According to DFT (r2SCAN), an O atom (bonded to 3 In and 1 Ga; 2.83 Å from the defect) at an O vacancy with one H 2.1 Å away (charge -1; as H on metal; the missing O was bonded to 3 Ga; the metals nearest to the vacant site are Ga at 1.7 Å, In at 1.7 Å, Ga at 2.7 Å, Ga at 3.3 Å and Ga at 3.4 Å) in a-In-Ga-O (cation ratio In:Ga = 1:1) (remark: not checked against measurements; a learned potential made the glass; metals trap two of the electrons, and in HSE06 such forms are almost never as stable as charge +1; includes a lasting rearrangement of the glass; without the cell's charged background, about 0.2 eV higher per unit of positive charge; with the core hole its sign may differ) has an O 1s binding energy shift without final-state effects, relative to the O average in the defect-free film of 0.25 eV and an initial-state ΔBE(O 1s) vs. the same atom without the defect of -0.39 eV.

According to DFT (r2SCAN), an O atom (bonded to 3 Ga; 3.23 Å from the defect) at an O vacancy (charge 0; the missing O was bonded to 3 Ga; nearest metals Ga at 1.5 Å, Ga at 1.5 Å, Ga at 2.0 Å, Ga at 3.2 Å and Zn at 3.3 Å) in a-Ga-Zn-O (cation ratio Ga:Zn = 5:1) (remark: not checked against measurements; a learned potential made the glass; with the core hole its sign may differ) has an O 1s binding energy shift without final-state effects, relative to the O average in the defect-free film of -0.31 eV and an initial-state ΔBE(O 1s) vs. the same atom without the defect of -0.25 eV.

At the DFT (r2SCAN) level, an O atom (bonded to 1 In and 2 Ga; to 1 In and 3 Ga without the defect; 2.69 Å from the defect) at an O vacancy holding one H (charge +1; as H on metal; the missing O was bonded to 3 Ga; nearest metals Ga at 2.0 Å, Ga at 2.1 Å, Ga at 2.2 Å, In at 3.5 Å and In at 3.7 Å) in a-In-Ga-O (cation ratio In:Ga = 1:5) (remark: not checked against measurements; a learned potential made the glass; without the cell's charged background, about 0.2 eV higher per unit of positive charge; with the core hole its sign may differ) shows an O 1s binding energy shift without final-state effects, relative to the O average in the defect-free film of 0.12 eV and an initial-state ΔBE(O 1s) vs. the same atom without the defect of -0.15 eV.

According to DFT (r2SCAN), an O atom (bonded to 1 Ga and 3 Zn; 3.63 Å from the defect) at an O vacancy (charge +2; the missing O was bonded to 2 Ga and 1 Zn; nearest metals Ga at 3.0 Å, Zn at 3.0 Å, Ga at 3.0 Å, Ga at 3.0 Å and Ga at 3.7 Å) in a-Ga-Zn-O (cation ratio Ga:Zn = 1:1) (remark: not checked against measurements; a learned potential made the glass; includes a lasting rearrangement of the glass; without the cell's charged background, about 0.2 eV higher per unit of positive charge; with the core hole its sign may differ) has an O 1s binding energy shift without final-state effects, relative to the O average in the defect-free film of 0.65 eV and an initial-state ΔBE(O 1s) vs. the same atom without the defect of 0.04 eV.

At the DFT (r2SCAN) level, interstitial H (charge +1) in amorphous InGaZnO4 generated with a cooling rate of 270 K/ps (remark: not checked against measurements; a learned potential made the glass; without the cell's charged background, about 0.2 eV higher per unit of positive charge; with the core hole its sign may differ; some sites include a lasting rearrangement of the glass) shows an O 1s core-level shift ΔEB in the initial-state approximation, averaged over O within 4 Å of the defect excluding hydroxyl groups and referenced to those atoms without the defect (mean value for 36 sites) of 0.11 eV, a defect-induced change in the average initial-state 1s binding energy of the same non-hydroxyl oxygen atoms within 4 Å of the defect (minimum across 36 sites) of -0.10 eV and an initial-state O 1s core-electron binding energy shift (ΔCEBE) from the same atoms in the defect-free host, averaged over non-hydroxyl O within 4 Å of the defect, maximum of 36 sites sampled of 0.26 eV.

According to DFT (r2SCAN), an O atom (bonded to 2 In and 2 Zn; 3.27 Å from the defect) at an O vacancy (charge +2; the missing O was bonded to 1 In and 3 Zn; nearest metals Zn at 2.0 Å, Zn at 2.1 Å, Zn at 2.5 Å, In at 2.8 Å and In at 2.9 Å) in a-In-Zn-O (cation ratio In:Zn = 1:2) (remark: not checked against measurements; a learned potential made the glass; includes a lasting rearrangement of the glass; without the cell's charged background, about 0.2 eV higher per unit of positive charge; with the core hole its sign may differ) has an O 1s binding energy shift without final-state effects, relative to the O average in the defect-free film of 0.73 eV and an initial-state ΔBE(O 1s) vs. the same atom without the defect of 0.56 eV.

According to DFT (r2SCAN), an O atom (bonded to 4 Zn; 3.90 Å from the defect) at interstitial H (charge -1; as H on metal; nearest metals Zn at 1.6 Å, Zn at 1.9 Å, Zn at 2.1 Å, Zn at 3.0 Å and Zn at 3.1 Å) in a-In-Zn-O (cation ratio In:Zn = 1:5) (remark: not checked against measurements; a learned potential made the glass; usually not the lowest form at this charge; without the cell's charged background, about 0.2 eV higher per unit of positive charge; with the core hole its sign may differ) has an O 1s binding energy shift without final-state effects, relative to the O average in the defect-free film of -0.41 eV and an initial-state ΔBE(O 1s) vs. the same atom without the defect of -0.23 eV.

According to DFT (r2SCAN), an O atom (bonded to 2 In, 1 Ga and 1 Zn; 2.96 Å from the defect) at an O vacancy (charge 0; the missing O was bonded to 4 In; nearest metals In at 1.6 Å, In at 1.9 Å, In at 2.0 Å, In at 2.7 Å and In at 3.6 Å) in amorphous In-Ga-Zn oxide (In:Ga:Zn = 4:1:1) (remark: not checked against measurements; a learned potential made the glass; with the core hole its sign may differ) has an O 1s binding energy shift without final-state effects, relative to the O average in the defect-free film of 0.34 eV and an initial-state ΔBE(O 1s) vs. the same atom without the defect of 0.17 eV.

At the DFT (r2SCAN) level, an O atom (bonded to 4 In; 2.52 Å from the defect) at interstitial H (charge -1; as H on metal; nearest metals Ga at 1.6 Å, In at 2.1 Å, In at 2.6 Å, In at 3.2 Å and In at 3.5 Å) in a-In-Ga-O (cation ratio In:Ga = 2:1) (remark: not checked against measurements; a learned potential made the glass; usually not the lowest form at this charge; without the cell's charged background, about 0.2 eV higher per unit of positive charge; with the core hole its sign may differ) shows an O 1s binding energy shift without final-state effects, relative to the O average in the defect-free film of -0.33 eV and an initial-state ΔBE(O 1s) vs. the same atom without the defect of -0.12 eV.

At the DFT (r2SCAN) level, an O atom (bonded to 4 In; 2.90 Å from the defect) at interstitial H (charge -1; as H on metal; nearest metals Zn at 1.7 Å, In at 1.8 Å, Zn at 2.7 Å, Zn at 2.8 Å and Zn at 3.0 Å) in amorphous mixed oxide of indium, gallium and zinc in the atomic proportions 2:1:3 (remark: not checked against measurements; a learned potential made the glass; usually not the lowest form at this charge; includes a lasting rearrangement of the glass; without the cell's charged background, about 0.2 eV higher per unit of positive charge; with the core hole its sign may differ) shows an O 1s binding energy shift without final-state effects, relative to the O average in the defect-free film of -0.25 eV and an initial-state ΔBE(O 1s) vs. the same atom without the defect of 0.13 eV.

At the DFT (r2SCAN) level, an O atom (bonded to 2 In and 2 Zn; 2.75 Å from the defect) at an O vacancy (charge +2; the missing O was bonded to 2 In and 2 Zn; nearest metals In at 2.2 Å, Zn at 2.3 Å, Zn at 2.5 Å, In at 2.7 Å and Zn at 2.9 Å) in a-In-Zn-O (cation ratio In:Zn = 1:1) (remark: not checked against measurements; a learned potential made the glass; includes a lasting rearrangement of the glass; without the cell's charged background, about 0.2 eV higher per unit of positive charge; with the core hole its sign may differ) shows an O 1s binding energy shift without final-state effects, relative to the O average in the defect-free film of 0.38 eV and an initial-state ΔBE(O 1s) vs. the same atom without the defect of 0.07 eV.

According to DFT (r2SCAN), an O atom (bonded to 2 In and 1 Zn; to 2 In and 2 Zn without the defect; 2.73 Å from the defect) at an O vacancy holding one H (charge +1; as H on metal; the missing O was bonded to 3 In and 1 Zn; nearest metals Zn at 2.0 Å, In at 2.3 Å, In at 2.4 Å, In at 2.8 Å and In at 2.8 Å) in amorphous mixed oxide of indium, gallium and zinc in the atomic proportions 5:1:6 (remark: not checked against measurements; a learned potential made the glass; without the cell's charged background, about 0.2 eV higher per unit of positive charge; with the core hole its sign may differ) has an O 1s binding energy shift without final-state effects, relative to the O average in the defect-free film of -0.11 eV and an initial-state ΔBE(O 1s) vs. the same atom without the defect of 0.04 eV.

According to DFT (r2SCAN), an O atom (bonded to 4 In; 3.14 Å from the defect) at interstitial H (charge +1; as a hydroxyl; nearest metals Zn at 2.4 Å, In at 2.6 Å, Zn at 2.7 Å, In at 2.7 Å and In at 2.8 Å) in a-In-Zn-O (cation ratio In:Zn = 5:1) (remark: not checked against measurements; a learned potential made the glass; without the cell's charged background, about 0.2 eV higher per unit of positive charge; with the core hole its sign may differ) has an O 1s binding energy shift without final-state effects, relative to the O average in the defect-free film of 0.18 eV and an initial-state ΔBE(O 1s) vs. the same atom without the defect of 0.12 eV.

At the DFT (r2SCAN) level, an O atom (neighbours Ga at 1.90 Å (which has 5 O), Zn at 1.95 Å (4 O), In at 2.13 Å (5 O), Zn at 2.48 Å (4 O); 2.6 Å from the defect) at an O vacancy holding two H (charge 0; as two H on metals; the missing O was bonded to 3 In and 1 Zn; nearest metals Zn at 2.3 Å, In at 2.3 Å, In at 2.4 Å, In at 2.5 Å and In at 3.0 Å) in amorphous mixed oxide of indium, gallium and zinc in the atomic proportions 1:3:6 (remark: not checked against measurements; a learned potential made the glass; with the core hole its sign may differ) shows an O 1s binding energy shift without final-state effects, relative to the O average in the defect-free film of -0.19 eV and an initial-state ΔBE(O 1s) vs. the same atom without the defect of -0.34 eV.

According to DFT (r2SCAN), an O atom (bonded to 4 In; 3.49 Å from the defect) at an O vacancy with one H 2.8 Å away (charge -1; as H on metal; the missing O was bonded to 3 In and 1 Ga; the metals nearest to the vacant site are Ga at 1.4 Å, In at 2.0 Å, In at 2.5 Å, In at 3.6 Å and Ga at 3.9 Å) in amorphous mixed oxide of indium, gallium and zinc in the atomic proportions 3:1:1 (remark: not checked against measurements; a learned potential made the glass; metals trap two of the electrons, and in HSE06 such forms are almost never as stable as charge +1; without the cell's charged background, about 0.2 eV higher per unit of positive charge; with the core hole its sign may differ) has an O 1s binding energy shift without final-state effects, relative to the O average in the defect-free film of -0.46 eV and an initial-state ΔBE(O 1s) vs. the same atom without the defect of 0.03 eV.

According to DFT (r2SCAN), an O atom (bonded to 1 Ga and 2 Zn; 2.77 Å from the defect) at an O vacancy holding two H (charge 0; as two H on metals; the missing O was bonded to 2 Ga and 2 Zn; nearest metals Zn at 1.9 Å, Ga at 2.0 Å, Ga at 2.1 Å, Zn at 2.4 Å and Zn at 3.4 Å) in amorphous mixed oxide of indium, gallium and zinc in the atomic proportions 1:3:2 (remark: not checked against measurements; a learned potential made the glass; with the core hole its sign may differ) has an O 1s binding energy shift without final-state effects, relative to the O average in the defect-free film of 0.06 eV and an initial-state ΔBE(O 1s) vs. the same atom without the defect of -0.23 eV.

According to DFT (r2SCAN), an O atom (bonded to 2 In and 1 Ga; 3.86 Å from the defect) at an O vacancy holding one H (charge -1; as H on metal; the missing O was bonded to 4 In; nearest metals In at 1.7 Å, In at 1.9 Å, In at 2.6 Å, In at 2.6 Å and In at 4.0 Å) in amorphous mixed oxide of indium, gallium and zinc in the atomic proportions 10:1:1 (remark: not checked against measurements; a learned potential made the glass; it may ionize in a larger cell; metals trap two of the electrons, and in HSE06 such forms are almost never as stable as charge +1; without the cell's charged background, about 0.2 eV higher per unit of positive charge; with the core hole its sign may differ) has an O 1s binding energy shift without final-state effects, relative to the O average in the defect-free film of -0.19 eV and an initial-state ΔBE(O 1s) vs. the same atom without the defect of -0.14 eV.

According to DFT (r2SCAN), an O atom (bonded to 4 In and 1 Zn; 3.61 Å from the defect) at interstitial H (charge -1; as a hydroxyl; nearest metals Ga at 2.3 Å, Zn at 2.4 Å, In at 2.7 Å, Zn at 2.8 Å and In at 2.9 Å) in amorphous In-Ga-Zn oxide (In:Ga:Zn = 5:1:3) (remark: not checked against measurements; a learned potential made the glass; it may ionize in a larger cell; metals trap two of the electrons, and in HSE06 such forms are almost never as stable as charge +1; includes a lasting rearrangement of the glass; without the cell's charged background, about 0.2 eV higher per unit of positive charge; with the core hole its sign may differ) has an O 1s binding energy shift without final-state effects, relative to the O average in the defect-free film of -0.03 eV and an initial-state ΔBE(O 1s) vs. the same atom without the defect of 0.04 eV.

At the DFT (r2SCAN) level, an O atom (bonded to 3 Ga; 2.29 Å from the defect) at an O vacancy (charge 0; the missing O was bonded to 1 In and 3 Ga; nearest metals Ga at 1.5 Å, Ga at 2.0 Å, Ga at 2.4 Å, In at 2.5 Å and Ga at 3.2 Å) in amorphous mixed oxide of indium, gallium and zinc in the atomic proportions 1:4:1 (remark: not checked against measurements; a learned potential made the glass; with the core hole its sign may differ) shows an O 1s binding energy shift without final-state effects, relative to the O average in the defect-free film of -0.07 eV and an initial-state ΔBE(O 1s) vs. the same atom without the defect of 0.43 eV.

At the DFT (r2SCAN) level, an O atom (bonded to 2 In and 2 Zn; 3.45 Å from the defect) at an O vacancy with one H 2.5 Å away (charge -1; as H on metal; the missing O was bonded to 1 In and 3 Zn; the metals nearest to the vacant site are Zn at 1.5 Å, Zn at 1.7 Å, In at 2.1 Å, Zn at 2.1 Å and Zn at 3.1 Å) in a-In-Zn-O (cation ratio In:Zn = 1:3) (remark: not checked against measurements; a learned potential made the glass; it may ionize in a larger cell; metals trap two of the electrons, and in HSE06 such forms are almost never as stable as charge +1; without the cell's charged background, about 0.2 eV higher per unit of positive charge; with the core hole its sign may differ) shows an O 1s binding energy shift without final-state effects, relative to the O average in the defect-free film of 0.25 eV and an initial-state ΔBE(O 1s) vs. the same atom without the defect of 0.02 eV.

At the DFT (r2SCAN) level, an O atom (bonded to 1 In, 1 Ga and 2 Zn; 2.77 Å from the defect) at an O vacancy (charge +2; the missing O was bonded to 2 In and 1 Ga; nearest metals Ga at 2.4 Å, In at 2.4 Å, In at 2.4 Å, Zn at 3.0 Å and In at 3.6 Å) in amorphous mixed oxide of indium, gallium and zinc in the atomic proportions 1:2:1 (remark: not checked against measurements; a learned potential made the glass; without the cell's charged background, about 0.2 eV higher per unit of positive charge; with the core hole its sign may differ) shows an O 1s binding energy shift without final-state effects, relative to the O average in the defect-free film of 0.82 eV and an initial-state ΔBE(O 1s) vs. the same atom without the defect of 0.38 eV.

According to DFT (r2SCAN), an O atom (neighbours Zn at 1.98 Å (which has 4 O), In at 2.11 Å (6 O), In at 2.18 Å (6 O), In at 2.19 Å (5 O); 2.28 Å from the defect) at an O vacancy (charge +2; the missing O was bonded to 3 In and 1 Zn; nearest metals In at 2.2 Å, In at 2.4 Å, In at 2.4 Å, Zn at 2.9 Å and Ga at 3.5 Å) in amorphous In-Ga-Zn oxide (In:Ga:Zn = 2:1:1) (remark: not checked against measurements; a learned potential made the glass; includes a lasting rearrangement of the glass; without the cell's charged background, about 0.2 eV higher per unit of positive charge; with the core hole its sign may differ) has an O 1s binding energy shift without final-state effects, relative to the O average in the defect-free film of 0.24 eV and an initial-state ΔBE(O 1s) vs. the same atom without the defect of 0.63 eV.

According to DFT (r2SCAN), an O atom (bonded to 3 Ga; to 1 In and 2 Ga without the defect; 2.36 Å from the defect) at an O vacancy (charge +2; the missing O was bonded to 1 In and 2 Ga; nearest metals Ga at 2.1 Å, Ga at 2.4 Å, Ga at 2.8 Å, In at 3.2 Å and Ga at 3.4 Å) in a-In-Ga-O (cation ratio In:Ga = 1:2) (remark: not checked against measurements; a learned potential made the glass; includes a lasting rearrangement of the glass; without the cell's charged background, about 0.2 eV higher per unit of positive charge; with the core hole its sign may differ) has an O 1s binding energy shift without final-state effects, relative to the O average in the defect-free film of 0.35 eV and an initial-state ΔBE(O 1s) vs. the same atom without the defect of 0.12 eV.

According to DFT (r2SCAN), an O atom (bonded to 3 In and 2 Zn; 3.63 Å from the defect) at interstitial H (charge +1; as a hydroxyl; nearest metals Ga at 2.3 Å, Zn at 2.5 Å, Ga at 2.7 Å, In at 2.7 Å and Ga at 3.0 Å) in amorphous In-Ga-Zn oxide (In:Ga:Zn = 3:2:1) (remark: not checked against measurements; a learned potential made the glass; without the cell's charged background, about 0.2 eV higher per unit of positive charge; with the core hole its sign may differ) has an O 1s binding energy shift without final-state effects, relative to the O average in the defect-free film of 0.04 eV and an initial-state ΔBE(O 1s) vs. the same atom without the defect of 0.14 eV.

At the DFT (r2SCAN) level, an O atom (neighbours In at 2.08 Å (which has 5 O), In at 2.18 Å (5 O), In at 2.24 Å (6 O), In at 2.53 Å (6 O); 1.98 Å from the defect) at an O vacancy (charge +2; the missing O was bonded to 3 In; nearest metals In at 2.0 Å, In at 2.0 Å, In at 2.2 Å, In at 3.4 Å and In at 3.4 Å) in a-In-Zn-O (cation ratio In:Zn = 2:1) (remark: not checked against measurements; a learned potential made the glass; without the cell's charged background, about 0.2 eV higher per unit of positive charge; with the core hole its sign may differ) shows an O 1s binding energy shift without final-state effects, relative to the O average in the defect-free film of 0.30 eV and an initial-state ΔBE(O 1s) vs. the same atom without the defect of 0.51 eV.

At the DFT (r2SCAN) level, an O atom (bonded to 2 In and 2 Zn; 3.89 Å from the defect) at an O vacancy (charge 0; the missing O was bonded to 2 Ga and 1 Zn; nearest metals Ga at 1.3 Å, Zn at 1.9 Å, Ga at 2.7 Å, Zn at 2.8 Å and In at 3.4 Å) in amorphous In-Ga-Zn oxide (In:Ga:Zn = 2:1:2) (remark: not checked against measurements; a learned potential made the glass; includes a lasting rearrangement of the glass; with the core hole its sign may differ) shows an O 1s binding energy shift without final-state effects, relative to the O average in the defect-free film of -0.76 eV and an initial-state ΔBE(O 1s) vs. the same atom without the defect of -0.13 eV.

According to DFT (r2SCAN), an O atom (bonded to 2 In, 1 Ga and 1 Zn; 3.54 Å from the defect) at interstitial H (charge +1; as a hydroxyl; nearest metals Ga at 2.3 Å, Zn at 2.5 Å, In at 2.6 Å, Ga at 3.0 Å and In at 3.2 Å) in amorphous In-Ga-Zn oxide (In:Ga:Zn = 2:3:1) (remark: not checked against measurements; a learned potential made the glass; without the cell's charged background, about 0.2 eV higher per unit of positive charge; with the core hole its sign may differ) has an O 1s binding energy shift without final-state effects, relative to the O average in the defect-free film of 0.11 eV and an initial-state ΔBE(O 1s) vs. the same atom without the defect of 0.15 eV.

At the DFT (r2SCAN) level, an O atom (bonded to 3 In; 3.62 Å from the defect) at an O vacancy holding one H (charge +1; as H on metal; the missing O was bonded to 4 In; nearest metals In at 2.3 Å, In at 2.4 Å, In at 2.5 Å, In at 2.6 Å and In at 3.5 Å) in amorphous form of In2O3 (remark: not checked against measurements; a learned potential made the glass; without the cell's charged background, about 0.2 eV higher per unit of positive charge; with the core hole its sign may differ) shows an O 1s binding energy shift without final-state effects, relative to the O average in the defect-free film of -0.14 eV and an initial-state ΔBE(O 1s) vs. the same atom without the defect of 0.06 eV.

According to DFT (r2SCAN), an O atom (of a hydroxyl; neighbours Ga at 1.85 Å (which has 4 O), Ga at 1.90 Å (4 O); H at 0.996 Å; 1.0 Å from the defect) at interstitial H (charge -1; as a hydroxyl; nearest metals Ga at 2.4 Å, Ga at 2.4 Å, Ga at 2.6 Å, Ga at 2.9 Å and Ga at 3.0 Å) in a-Ga-Zn-O (cation ratio Ga:Zn = 2:1) (remark: not checked against measurements; a learned potential made the glass; metals trap two of the electrons; includes a lasting rearrangement of the glass; without the cell's charged background, about 0.2 eV higher per unit of positive charge; with the core hole its sign may differ) has an O 1s binding energy shift without final-state effects, relative to the O average in the defect-free film of 0.92 eV and an initial-state ΔBE(O 1s) vs. the same atom without the defect of 0.90 eV.